First-principles data

Calculations on a Ga atom (bonded to 4 O at 1.82 to 1.86 Å) (the 3rd highest in coupling of 3 such) in amorphous GaZnO_x (Ga/Zn = 5/1) (defect-free, melt-quenched sample 3) with HSE06 on r2SCAN geometries (remark: such values missed their lab check; a learned potential made the glass) yield a ⁷¹Ga C_Q of -11.1 MHz.

With r2SCAN, we obtain for a Ga atom (bonded to 4 O; 3.23 Å from the defect) at an O vacancy with one H 3.0 Å away (charge -1; as H on metal; the missing O was bonded to 3 Ga; the metals nearest to the vacant site are Ga at 1.5 Å, Ga at 1.8 Å, Ga at 2.3 Å, Ga at 3.2 Å and Ga at 3.5 Å) in non-crystalline Ga2O3 (remark: such values missed their lab check; a learned potential made the glass; metals trap two of the electrons) a ⁷¹Ga C_Q of -18.5 MHz and an asymmetry parameter of the nuclear quadrupole interaction of 0.17.

Calculations on a Ga atom (bonded to 4 O; 3.94 Å from the defect) at interstitial H (charge -1; as a hydroxyl; nearest metals Ga at 2.4 Å, Zn at 2.5 Å, Zn at 2.7 Å, Ga at 3.2 Å and Ga at 3.2 Å) in amorphous Ga-Zn oxide (Ga:Zn = 2:1) with LAK on r2SCAN geometries (remark: such values missed their lab check; a learned potential made the glass; metals trap two of the electrons) yield a ⁷¹Ga C_Q of 18.4 MHz.

With HSE06 on r2SCAN geometries, we obtain for a Ga atom (bonded to 4 O; 3.17 Å from the defect) at an O vacancy holding one H (charge +1; as H on metal; the missing O was bonded to 1 Ga and 3 Zn; nearest metals Ga at 1.9 Å, Zn at 2.1 Å, Zn at 2.7 Å, Ga at 2.8 Å and Zn at 3.1 Å) in amorphous GaZnO_x (Ga/Zn = 1/1) (remark: such values missed their lab check; a learned potential made the glass; the sign means little, as η is near 1) a ⁷¹Ga C_Q of -14.7 MHz.

With r2SCAN, we obtain for a Ga atom (bonded to 4 O; to 5 O without the defect; 3.35 Å from the defect) at interstitial H (charge -1; as H on metal; nearest metals In at 1.8 Å, In at 2.1 Å, In at 3.1 Å, Ga at 3.3 Å and Ga at 3.3 Å) in amorphous InGaO_x (In/Ga = 1/1) (remark: such values missed their lab check; a learned potential made the glass; usually not the lowest form at this charge; includes a lasting rearrangement of the glass) a ⁷¹Ga C_Q of -15.2 MHz and an asymmetry parameter of the nuclear quadrupole interaction of 0.80.

Calculations on a Ga atom (bonded to 4 O; 2.82 Å from the defect) at an O vacancy with two H 3.9 and 4.1 Å away (charge 0; as two H on metals; the missing O was bonded to 3 Ga; the metals nearest to the vacant site are Ga at 2.1 Å, Ga at 2.1 Å, Ga at 2.8 Å, Ga at 2.9 Å and Ga at 2.9 Å) in amorphous In-Ga oxide (In:Ga = 1:5) with r2SCAN (remark: such values missed their lab check; a learned potential made the glass; includes a lasting rearrangement of the glass) yield a ⁷¹Ga C_Q of -15.2 MHz and an asymmetry parameter of the nuclear quadrupole interaction of 0.75.

With HSE06 on r2SCAN geometries, we obtain for a Ga atom (bonded to 4 O; 3.84 Å from the defect) at an O vacancy holding one H (charge -1; as H on metal; the missing O was bonded to 1 In and 2 Ga; nearest metals Ga at 1.7 Å, Ga at 1.9 Å, In at 1.9 Å, In at 3.2 Å and In at 3.3 Å) in amorphous InGaO_x (In/Ga = 2/1) (remark: such values missed their lab check; a learned potential made the glass; it may ionize in a larger cell; metals trap two of the electrons, and in HSE06 such forms are almost never as stable as charge +1) a ⁷¹Ga C_Q of 31.7 MHz.

With r2SCAN, we obtain for a Ga atom (bonded to 4 O at 1.82 to 1.90 Å) (the higher in coupling of 2 such) in amorphous InGaZnO_x (In/Ga/Zn molar ratio 1/4/1) (defect-free, melt-quenched sample 7) (remark: such values missed their lab check; a learned potential made the glass) a ⁷¹Ga C_Q of 12.2 MHz and an asymmetry parameter of the nuclear quadrupole interaction of 0.83.

Calculations on a Ga atom (bonded to 4 O at 1.82 to 1.90 Å) in amorphous In-Ga oxide (In:Ga = 1:2) (defect-free, quenched sample 3) with r2SCAN (remark: such values missed their lab check; a learned potential made the glass) yield a ⁷¹Ga C_Q of 10.8 MHz and an asymmetry parameter of the nuclear quadrupole interaction of 0.63.

Calculations on a Ga atom (bonded to 5 O; 3.99 Å from the defect) at interstitial H (charge -1; as a hydroxyl; nearest metals Ga at 2.5 Å, In at 2.7 Å, In at 2.9 Å, In at 2.9 Å and In at 3.0 Å) in amorphous InGaZnO_x (In/Ga/Zn molar ratio 3/2/1) with HSE06 on r2SCAN geometries (remark: such values missed their lab check; a learned potential made the glass; it may ionize in a larger cell; metals trap two of the electrons, and in HSE06 such forms are almost never as stable as charge +1; includes a lasting rearrangement of the glass) yield a ⁷¹Ga C_Q of 18.1 MHz.